compound & space group & method & remark & formation energy [eV/atom] \\
\hline
hafnium lead oxide (HfPbO4) & I41/a & SOGGA & doubtful: it includes the strain energy of another functional's geometry & -2.21 \\
Hf2ZrNbN4 & Pmmm & DFT-HSE06 & - & -1.60 \\
Pb3GeSn2 & P3m1 & LAK & - & 0.11 \\
rubidium gold chloride (Rb4AuCl3) & Cmmm & MACE-MPA-0 (machine-learned potential) & - & -1.60 \\
La2Cu2Zn & Immm & DFT-HSE06 & doubtful: it includes the strain energy of another functional's geometry & -0.21 \\
SnGeSi6 & R3m & DFT-r2SCAN & - & 0.08 \\
NiAg8 & I4/mmm & MACE-MPA-0 (machine-learned potential) & - & 0.08 \\
cobalt niobium silicide (Co2NbSi3) & P-4m2 & DFT-PBEsol & - & -0.54 \\
intermetallic Hf2WRu & P4/mmm & OFR2 & - & -0.33 \\
Fr5CuO2Po & P4/mmm & DFT-r2SCAN & - & -1.08 \\
AsSCl & P3m1 & PET-MAD-S 1.6+D3(BJ) (machine-learned potential) & - & -0.45 \\
Sn2Si3C3 & Pm & r²SCAN+SOC & - & 0.37 \\
Mo2IrNi & P4/mmm & DFT-HSE06 & doubtful: it includes the strain energy of another functional's geometry & -0.10 \\
SrZnSeO5 & C2/c & DFT (LDA) & doubtful: it includes the strain energy of another functional's geometry & -1.80 \\
beryllium cadmium lead phosphide (BeCdPb2P4) & I-4 & DFT-PBEsol & - & 0.06 \\
intermetallic La4Zr4BiPb3 & I4mm & DFT-r2SCAN & - & -0.58 \\
Mg4Mn4Sn3Ge & I4mm & DFT-HSE06 & - & -0.17 \\
CsTlY2Se4 & P-6m2 & vdW-DF3-opt1 & - & -1.63 \\
zinc mercury oxide (Zn4HgO5) & I4/m & DFT-PBEsol & - & -1.07 \\
Cu5S2SeTe2 & R3m & PET-OMat-S (machine-learned potential) & - & -0.11 \\
indium gallium aluminum antimonide (In4Ga3AlSb8) & P-4m2 & rev-vdW-DF2 & doubtful: it includes the strain energy of another functional's geometry & -0.09 \\
ZrWSe2Te2 & P-6m2 & rVV10 & - & -0.45 \\
Hf2ZnGa3 & R-3m & DFT-r2SCAN & - & -0.44 \\
indium gallium aluminum phosphide (InGaAlP3) & Pmm2 & PBEsol+D3(BJ) & doubtful: it includes the strain energy of another functional's geometry & -0.32 \\